Simulation summary

Task: estimate the DFT (r2SCAN) result for beta-Si₃N₄ [P6₃/m, #176].
Answer: electron density of states mass 0.77 m_e, effective density of conduction states at 300 K 1.7e+19 per cm³, distance to the next conduction band 0.20 eV, hole mass 1.1 m_e, hole density of states mass 1.8 m_e and effective density of valence states at 300 K 5.8e+19 per cm³

Q: What does r²SCAN+rVV10 give for GeNbS₃ [Pnma, #62]?
A: The colour CIELAB (L*) is 61, the colour CIELAB (a*) is 0.00, the colour CIELAB (b*) is 13 and the colour CIELAB (C*) is 13.

Task: estimate the DFT (r2SCAN) result for Ta₂NbZn [P4/mmm, #123].
Answer: states at Fermi level with spin-orbit coupling 0.80 per eV per atom and cohesive energy with spin-orbit coupling 5.72 eV/atom

Task: estimate the DFT (r2SCAN) result for SrAl₂SnSi [P3m1, #156].
Answer: permittivity at 633 nm (ε1) 20 and permittivity at 633 nm (ε2) 12

Task: estimate the r²SCAN+U result for K₂FeF₅ [C2/m, #12].
Answer: elastic constant (C11) 82.9 GPa, elastic constant (C12) 30.4 GPa, elastic constant (C13) 19.8 GPa, elastic constant (C22) 79.2 GPa, elastic constant (C23) 21.8 GPa and elastic constant (C33) 60.4 GPa

Q: What does DFT (r2SCAN) give for Bi₅Os₂O₁₂ [C2/m, #12]?
A: The sizes of spin moments (with spin-orbit coupling, Os) is 0.57 μB.

Q: What does DFT (r2SCAN) give for Mg₅RhPt₆ [Immm, #71]?
A: The unscreened plasma energy of free electrons is 3.79 eV, the least unscreened plasma energy over polarisations is 2.84 eV, the lowest plasmon is 16.24 eV, the plasmonic quality −ε1/ε2 at 633 nm is 0.45, the sunlight absorbed by an opaque piece is 33 % and the daylight through a 10 nm film is 22 %.

Q: What does DFT (r2SCAN) give for TaV6Al [Amm2]?
A: The net moment is 0.00 μB/atom.

Q: What does DFT (r2SCAN) give for Sr2MgWN4 [Pmmn]?
A: The energy above hull is 40 meV/atom, the cohesive energy is 5.16 eV/atom, the density is 5.61 g/cm³ and the formation energy with spin-orbit coupling is -1.102 eV/atom.

Q: What does DFT (r2SCAN) give for Cu4Au3Zn4 [Immm]?
A: The bulk modulus is 141 GPa.

Task: estimate the r²SCAN+rVV10 result for KAgHoCl₅ [C2/c, #15].
Answer: mean electron mass 0.58 m_e

Task: estimate the r²SCAN shifted to the HSE06 gap result for CaMgF₄ [C2/c, #15].
Answer: refractive index at long wavelengths 1.42, electronic permittivity 2.03, refractive index at 589 nm 1.43, birefringence at long wavelengths 0.012, birefringence at 589 nm 0.012 and Abbe number 110